Formula	Case	Theory	Remark	Infrared intensity (per cell, field normal to the surface) [km/mol]
α-cristobalite SiO2(101) with 4.9 single silanols per nm²	band of the C-C stretch of CH3 bonded to C (mixed with the rock of CH3 bonded to C; the higher in wavenumber of 2 such; 2 modes per cell) at the reacting site after the step O-H* + Hf(OEt)4 → O-Hf(OEt)3* + EtOH, 1.6 nm² cell	r²SCAN+rVV10	not checked against measurements; the product may have lower forms	57